{"compound": "wurtzite AlN", "space_group": "P63mc", "system": "Ge on Al's site next to a vacancy of N, charge -1, spin 1/2, about Cs symmetry, nucleus: Al with 3 N at 1.92 to 1.96 Å, 2.77 Å from the atom with the most spin, mean of 2 alike", "method": "PBEsol on HSE06 geometries", "remark": "this charge is never the stable one", "²⁷Al CQ [MHz]": 5.31, "Voronoi spin population of the atom [electrons]": 0.171}
{"compound": "amorphous InGaZnO4 with 6.9 OH per nm²", "system": "band of the symmetric Sn-C stretch of CH3 bonded to Sn (one mode per cell) at the reacting site before the step O-SnMe3* + H2O → O-SnMe2(OH)* + CH4 (earlier: SnMe4 binds at O-H and loses Me as CH4), 1.2 nm² cell", "method": "r2SCAN+rVV10", "remark": "such values missed their lab check in r2SCAN+rVV10; one small patch, and a learned potential made the glass", "harmonic frequency ω [cm⁻¹]": 503, "ν̃_harm with H replaced by ²H [cm⁻¹]": 458}
{"compound": "cubic Y2O3", "space_group": "Ia-3", "system": "Cu incorporated on the Y sublattice (Cu_Y), on the Y site with 6 O neighbours at a mean 2.28 Å, net spin 2 μB at charge 0 and 1 μB at charge -1, in a metastable form at charge -1", "method": "DD-r2SCAN", "charge-state transition level (0/−) referenced to the VBM [eV]": 2.17, "charge-state transition level (0/−) under the CBM [eV]": 4.65}
{"compound": "HfSiO4", "space_group": "I4_1/amd", "system": "N–N defect pair (N_O–N_O), charge -1, spin 1/2, about C1 symmetry, nucleus: O with 1 Si at 1.63 Å and 2 Hf at 2.12 to 2.25 Å, 2.81 Å from the atom with the most spin", "method": "DD-PBE0 on HSE06 geometries", "remark": "this charge is never the stable one", "isotropic part of the ¹⁷O hyperfine tensor [MHz]": -3.58, "A_dip(¹⁷O) (A∥ = A_iso + 2A_dip) [MHz]": -2.77, "Voronoi spin population of the atom [electrons]": 0.014}
{"compound": "m-HfO2(-111) fluorinated to 18.3 F atoms/nm²", "system": "recoil ejection of HfF from the surface, kick along the outward normal to the group HfF as a whole with ligands that it shared with its neighbours, which has 3 Hf-O, 3 Hf-F and 1 F-Hf bonds to the surface and whose Hf lies 2.23 Å below the highest atom, 1.31 nm² cell at 0 K, one trajectory after a recoil of 22.28 eV, the departing fragment being the kicked atoms with any ligands that hung on them, less any that have broken away", "method": "r2SCAN molecular dynamics", "maximum decelerating force on the outgoing fragment [eV/Å]": 7.09, "Δz of the departing fragment at the maximum restoring force [Å]": 2.79}
{"compound": "BN", "space_group": "F-43m", "system": "vanadium incorporated on the B sublattice, charge -1, spin 3/2, about C3v symmetry, nucleus: B with 4 N at 1.50 to 1.59 Å, 2.57 Å from the atom with the most spin, mean of 3 alike", "method": "r2SCAN on HSE06 geometries", "Voronoi spin population of the atom [electrons]": 0.019}
{"compound": "the aqueous cleavage of the Si-Cl bond of Si(SiH3)3-Cl (a cluster model of silicon after a halogen's etch) by HF2⁻", "system": "6 further explicit waters, etchant at 1 mol/L, associative path", "method": "PBE0-D3(BJ)/SMD//B3LYP-D4", "remark": "this method missed its lab check", "Gibbs free energy of the reactant complex relative to the separated reactants at 25 °C [kJ/mol]": 27.3, "relative Gibbs energy of the intermediate adduct (25 °C, separated reactants taken as zero) [kJ/mol]": 4.1, "relative Gibbs energy of the post-reaction complex (25 °C, separated reactants as zero) [kJ/mol]": -14.0}
{"compound": "the gas-phase ligand exchange Sn(N(CH3)2)4 + Zn(C2H5)2 → Sn(N(CH3)2)3(C2H5) + Zn(N(CH3)2)(C2H5)", "method": "PW6B95-D3(BJ)//ωB97X-D3(BJ)", "remark": "not checked against measurements", "enthalpic barrier at 298 K from infinitely separated reactants along the singlet reaction path [kJ/mol]": -20.8}
{"compound": "ordered Mg0.5Zn0.5Se", "space_group": "P-4m2", "system": "Sb incorporated on the Mg sublattice (Sb_Mg), an ordered alloy", "method": "r2SCAN+rVV10", "antimony Bader net charge at a total defect charge of +3 [e]": 1.22, "antimony Bader net charge at a total defect charge of +2 [e]": 1.08, "antimony Bader net charge at a total defect charge of +1 [e]": 1.00, "antimony Bader net charge at a total defect charge of 0 [e]": 0.65, "antimony Bader net charge at a total defect charge of -1 [e]": 0.20}
{"compound": "Hf at the coincidence boundary between Mo (110) and TiN (001)", "system": "one solute atom per 0.84 nm², matched at 12:10 surface cells, rotated by 26.2°, TiN strained by -1.9% and -4.1%", "method": "r2SCAN", "remark": "not checked against measurements; an idealized interface, with no sites tried inside the TiN; the fracture surfaces are metastable", "surface segregation energy E_seg^surf relative to substitution in bulk Mo, solute on the TiN fracture surface (negative if bound) [eV]": 3.60}
{"compound": "the aqueous equilibrium [Hf(OH)4(H2O)2] + C4H7NO4 ⇌ [Hf(C4H6NO4)(OH)3(H2O)2] + H2O", "system": "ligand, in any protonation state: L-aspartate", "method": "ωB97M-V/C-PCM//B3LYP-D4 with no outer waters", "remark": "not checked against measurements, and ωB97M-V/SMD's mean absolute error on binding constants is 9.3 log units", "base-10 logarithm of the equilibrium constant at 25 °C": 9.2}
{"compound": "Si–O bond cleavage in Si(OH)2F-OSi(OH)3 (a cluster model of SiO2) by H3PO4 in aqueous solution", "system": "1 further explicit water, etchant at 1 mol/L, an alternative to the lowest path found, associative path", "method": "r2SCAN-D4/SMD//B3LYP-D4", "remark": "this method missed its lab check", "free energy of activation ΔG_act (25 °C, max. rise from reactants or any prior minimum) [kJ/mol]": 51.1}